DFT (r2SCAN) run on Al2BAs3 in P3m1, at 3 GPa (remark: without LO-TO splitting) finished: top optical phonon = 652 cm⁻¹
DFT (r2SCAN) run on Rb4RuO4 in C2/m finished: computed band gap = 0.62 eV
hybrid DFT (HSE06) run on Al3NP2 in P3m1, at 20 GPa finished: lattice constant a = 3.412 Å, lattice constant c = 8.672 Å, density = 2.980 g/cm³, mean distance to the nearest neighbour = 2.043 Å, shortest distance from P to its first shell of neighbours = 2.188 Å, longest distance from P to its first shell of neighbours = 2.237 Å
SCAN+rVV10 run on PtMo2S3Se3 in P3m1 finished: energy of formation = -0.50 eV per atom